Computed values

Compound, System, Method, Remark, Result
F-43m InP host with cadmium incorporated at 3.12% of the indium lattice positions (6.1×10²⁰ cm⁻³), "periodic array of neutral dopants, at the undoped r2SCAN+rVV10 lattice, no spin-orbit coupling", DFT-r2SCAN, the same calculation in HSE06 missed its lab check, optical band gap widening 0.298 eV; hole optical effective mass 0.518 m₀; unscreened free-carrier plasma energy 1.28 eV
heavily silicon-doped β-Ga₂O₃ (C2/m) with dopants occupying 4.17% of the gallium sites (1.6×10²¹ atoms/cm³), "periodic array of neutral dopants, site beside 4 O, at the undoped r2SCAN lattice, site symmetry m, no spin-orbit coupling", HSE06 on r²SCAN geometries, this method missed its lab check, "ΔE_BM (pristine host, rigid-band model, equal electron density) 1.395 eV; rigid-band electron optical effective mass of the undoped host at equal carrier density 0.466 m₀; bare plasma frequency ω_p of the pristine host under rigid-band n-type doping to the same carrier density 2.17 eV"
F-43m InP host with germanium incorporated at 3.12% of the phosphorus lattice positions (6.1×10²⁰ cm⁻³), "periodic array of neutral dopants, at the undoped r2SCAN+rVV10 lattice, no spin-orbit coupling", DFT-r2SCAN, the same calculation in HSE06 missed its lab check, "shift of the absorption onset to higher energy on adding as many holes to the rigid bands of the undoped host 0.324 eV; rigid-band m*_opt of the dopant-free host at matched hole concentration 0.512 m₀; ħω_p (unscreened, undoped host in the RBA, equal hole density) 1.28 eV"
P63mc phase of ZnO incorporating 1.2×10²¹ Sb atoms per cm³ in place of 2.78% of its Zn atoms, "periodic array of neutral dopants, at the undoped r2SCAN lattice, site symmetry 3m, no spin-orbit coupling", DFT-r2SCAN, "the same calculation in HSE06 missed its lab check; another form is close in energy, and other methods may prefer it", "ΔE_BM (pristine host, rigid-band model, equal electron density) 1.353 eV; rigid-band electron optical effective mass of the undoped host at equal carrier density 0.470 m₀; bare plasma frequency ω_p of the pristine host under rigid-band n-type doping to the same carrier density 1.86 eV"
rhombohedral (R3m) InGaZnO₄ in which 6.25% of the Zn is replaced by Nb ([Nb] = 7.7×10²⁰ cm⁻³), "crystal with Ga and Zn in separate layers, periodic array of neutral dopants, at the undoped r2SCAN lattice, no spin-orbit coupling", LAK on r²SCAN geometries, "the same calculation in HSE06 missed its lab check; dopant states pin the Fermi level, so the carrier count is an estimate", "ΔE_BM (pristine host, rigid-band model, equal electron density) 1.167 eV; rigid-band electron optical effective mass of the undoped host at equal carrier density 0.426 m₀; bare plasma frequency ω_p of the pristine host under rigid-band n-type doping to the same carrier density 1.86 eV"
GaAs (F-43m) with S on 3.12% of the As sites (6.9×10²⁰ cm⁻³), "periodic array of neutral dopants, at the undoped r2SCAN lattice, no spin-orbit coupling", DFT-r2SCAN, the same calculation in HSE06 missed its lab check; the sampled k-points may miss some valleys, "blue shift of the absorption edge of the undoped host at the same electron concentration in jellium 0.791 eV; electron effective mass from the plasma frequency (undoped host in jellium, same n) 0.198 m₀; unscreened plasma energy ħω_p of the undoped host at the same electron density in jellium 2.19 eV"
gallium-doped germanium (Fd-3m) with a substitutional dopant concentration of 6.8×10²⁰ cm⁻³ (1.56 at.%), "periodic array of neutral dopants, at the undoped r2SCAN lattice, no spin-orbit coupling, conduction band edge taken at L", HSE06 on r²SCAN geometries, this method missed its lab check, optical band gap widening 0.550 eV; hole optical effective mass 0.288 m₀; unscreened free-carrier plasma energy 1.81 eV
F-43m InP host with beryllium incorporated at 1.56% of the indium lattice positions (3.1×10²⁰ cm⁻³), "periodic array of neutral dopants, at the undoped r2SCAN+rVV10 lattice, no spin-orbit coupling", LAK on r²SCAN geometries, the same calculation in HSE06 missed its lab check, "shift of the absorption onset to higher energy on adding as many holes to the rigid bands of the undoped host 0.209 eV; rigid-band m*_opt of the dopant-free host at matched hole concentration 0.537 m₀; ħω_p (unscreened, undoped host in the RBA, equal hole density) 0.887 eV"
F-43m InP host with cadmium incorporated at 3.7% of the indium lattice positions (7.3×10²⁰ cm⁻³), "periodic array of neutral dopants, at the undoped r2SCAN+rVV10 lattice, no spin-orbit coupling", DFT-r2SCAN, the same calculation in HSE06 missed its lab check, "shift of the absorption onset to higher energy on adding as many holes to the rigid bands of the undoped host 0.359 eV; rigid-band m*_opt of the dopant-free host at matched hole concentration 0.517 m₀; ħω_p (unscreened, undoped host in the RBA, equal hole density) 1.39 eV"
heavily Mg-doped GaN (P6₃mc) at a doping level of 6.1×10²⁰ cm⁻³ (1.39% of Ga replaced), "periodic array of neutral dopants, at the undoped r2SCAN lattice, no spin-orbit coupling", DFT-r2SCAN, the same calculation in HSE06 missed its lab check, "shift of the absorption onset to higher energy on adding as many holes to the rigid bands of the undoped host 0.171 eV; rigid-band m*_opt of the dopant-free host at matched hole concentration 1.48 m₀; ħω_p (unscreened, undoped host in the RBA, equal hole density) 0.755 eV"
GaAs (F-43m) at 6.25% Si occupancy of the As site (1.4×10²¹ Si atoms per cm³), "periodic array of neutral dopants, at the undoped r2SCAN lattice, no spin-orbit coupling", HSE06 on r²SCAN geometries, this method missed its lab check, optical band gap widening 0.627 eV; hole optical effective mass 0.416 m₀; unscreened free-carrier plasma energy 2.13 eV
GaAs (F-43m) at 6.25% Sn occupancy of the Ga site (1.4×10²¹ Sn atoms per cm³), "periodic array of neutral dopants, at the undoped r2SCAN lattice, no spin-orbit coupling", TASK on r²SCAN geometries, the same calculation in HSE06 missed its lab check, "ΔE_BM (pristine host, rigid-band model, equal electron density) 0.910 eV; rigid-band electron optical effective mass of the undoped host at equal carrier density 0.239 m₀; bare plasma frequency ω_p of the pristine host under rigid-band n-type doping to the same carrier density 2.82 eV"
InGaZnO4 (R3m) with Hf on 6.25% of the Ga sites (7.7×10²⁰ cm⁻³), "crystal with Ga and Zn in separate layers, periodic array of neutral dopants, at the undoped r2SCAN lattice, no spin-orbit coupling", TASK on r²SCAN geometries, the same calculation in HSE06 missed its lab check, "ΔE_BM (pristine host, rigid-band model, equal electron density) 0.922 eV; rigid-band electron optical effective mass of the undoped host at equal carrier density 0.402 m₀; bare plasma frequency ω_p of the pristine host under rigid-band n-type doping to the same carrier density 1.62 eV"
F-43m GaAs host with selenium incorporated at 1.56% of the arsenic lattice positions (3.4×10²⁰ cm⁻³), "periodic array of neutral dopants, at the undoped r2SCAN lattice, no spin-orbit coupling", LAK on r²SCAN geometries, the same calculation in HSE06 missed its lab check, "ΔE_BM (pristine host, rigid-band model, equal electron density) 0.524 eV; rigid-band electron optical effective mass of the undoped host at equal carrier density 0.191 m₀; bare plasma frequency ω_p of the pristine host under rigid-band n-type doping to the same carrier density 1.58 eV"
crystalline InGaZnO₄ (R3m) at a substitutional Ti doping level of 1.4×10²¹/cm³ (Ga-site fraction 11.1%), "crystal with Ga and Zn in separate layers, periodic array of neutral dopants, at the undoped r2SCAN lattice, no spin-orbit coupling", LAK on r²SCAN geometries, the same calculation in HSE06 missed its lab check, "ΔE_BM (pristine host, rigid-band model, equal electron density) 1.323 eV; rigid-band electron optical effective mass of the undoped host at equal carrier density 0.466 m₀; bare plasma frequency ω_p of the pristine host under rigid-band n-type doping to the same carrier density 2.01 eV"
crystalline InGaZnO₄ (R3m) at a substitutional Ti doping level of 3.1×10²¹/cm³ (Zn-site fraction 25%), "crystal with Ga and Zn in separate layers, periodic array of neutral dopants, at the undoped r2SCAN lattice, no spin-orbit coupling", HSE06 on r²SCAN geometries, "this method missed its lab check; dopant states pin the Fermi level, so the carrier count is an estimate", "ΔE_BM (pristine host, rigid-band model, equal electron density) 1.882 eV; rigid-band electron optical effective mass of the undoped host at equal carrier density 0.616 m₀; bare plasma frequency ω_p of the pristine host under rigid-band n-type doping to the same carrier density 2.44 eV"
2H-phase MoTe₂ (P63/mmc) with 3.12% Nb-for-Mo substitution (dopant concentration 4.1×10²⁰ cm⁻³), "bulk layered crystal, periodic array of neutral dopants, at the undoped r2SCAN+rVV10 lattice, no spin-orbit coupling", TASK on r²SCAN+rVV10 geometries, the same calculation in HSE06 missed its lab check, "shift of the absorption onset to higher energy on adding as many holes to the rigid bands of the undoped host 0.083 eV; rigid-band m*_opt of the dopant-free host at matched hole concentration 1.10 m₀; ħω_p (unscreened, undoped host in the RBA, equal hole density) 0.712 eV"
GaAs (F-43m) at 6.25% Ge occupancy of the As site (1.4×10²¹ Ge atoms per cm³), "periodic array of neutral dopants, at the undoped r2SCAN lattice, no spin-orbit coupling", LAK on r²SCAN geometries, the same calculation in HSE06 missed its lab check, optical band gap widening 0.511 eV; hole optical effective mass 0.439 m₀; unscreened free-carrier plasma energy 2.08 eV
InP (F-43m) with Sn on 3.7% of the In sites (7.3×10²⁰ cm⁻³), "periodic array of neutral dopants, at the undoped r2SCAN+rVV10 lattice, no spin-orbit coupling", DFT-r2SCAN, the same calculation in HSE06 missed its lab check; the sampled k-points may miss some valleys, "blue shift of the absorption edge of the undoped host at the same electron concentration in jellium 1.021 eV; electron effective mass from the plasma frequency (undoped host in jellium, same n) 0.276 m₀; unscreened plasma energy ħω_p of the undoped host at the same electron density in jellium 1.91 eV"
indium-doped germanium (Fd-3m) with a substitutional dopant concentration of 6.8×10²⁰ cm⁻³ (1.56 at.%), "periodic array of neutral dopants, at the undoped r2SCAN lattice, no spin-orbit coupling, conduction band edge taken at L", TASK on r²SCAN geometries, the same calculation in HSE06 missed its lab check, optical band gap widening 0.576 eV; hole optical effective mass 0.270 m₀; unscreened free-carrier plasma energy 1.87 eV
β-Ga₂O₃ (space group C2/m) doped with 9.5×10²⁰ cm⁻³ Si substituting for 2.5% of the Ga, "periodic array of neutral dopants, site beside 4 O, at the undoped r2SCAN lattice, no spin-orbit coupling", LAK on r²SCAN geometries, the same calculation in HSE06 missed its lab check, "ΔE_BM (pristine host, rigid-band model, equal electron density) 1.027 eV; rigid-band electron optical effective mass of the undoped host at equal carrier density 0.427 m₀; bare plasma frequency ω_p of the pristine host under rigid-band n-type doping to the same carrier density 1.75 eV"
F-43m InP host with magnesium incorporated at 3.7% of the indium lattice positions (7.3×10²⁰ cm⁻³), "periodic array of neutral dopants, at the undoped r2SCAN+rVV10 lattice, no spin-orbit coupling", TASK on r²SCAN geometries, the same calculation in HSE06 missed its lab check, optical band gap widening 0.400 eV; hole optical effective mass 0.525 m₀; unscreened free-carrier plasma energy 1.38 eV
GaAs (F-43m) at 6.25% C occupancy of the As site (1.4×10²¹ C atoms per cm³), "periodic array of neutral dopants, at the undoped r2SCAN lattice, no spin-orbit coupling", HSE06 on r²SCAN geometries, this method missed its lab check, optical band gap widening 0.361 eV; hole optical effective mass 0.442 m₀; unscreened free-carrier plasma energy 2.07 eV
P63mc phase of ZnO incorporating 1.2×10²¹ Hf atoms per cm³ in place of 2.78% of its Zn atoms, "periodic array of neutral dopants, at the undoped r2SCAN lattice, no spin-orbit coupling", LAK on r²SCAN geometries, the same calculation in HSE06 missed its lab check, "ΔE_BM (pristine host, rigid-band model, equal electron density) 1.856 eV; rigid-band electron optical effective mass of the undoped host at equal carrier density 0.561 m₀; bare plasma frequency ω_p of the pristine host under rigid-band n-type doping to the same carrier density 2.40 eV"